Simulation summary

When a surface Ta atom (bonded to 5 N, and to Xe of the adsorbate; 0.7 Å below the adsorbate-free surface's top heavy atom) beside reacted XeF2 (split into Xe (on Ta) and 2 × F (on Ta)) on adsorbate-free cubic-phase TaN(100) with structural distortion (surface concentration Γ = 0.65 nm⁻²) is calculated with r²SCAN ΔSCF on r²SCAN+rVV10 geometries (remark: its lab check passed, but had no case like this; the thin slab distorts; the surface is metastable, as it has a lower form; the slab is probably too thin, so it may be 0.4 eV off; its calibration, in a metal, may not carry over; other products may be lower), the binding energy of the Ta 4f7/2 photoemission line (zero at the Fermi level, calibrated using one measured line) is 23.99 eV.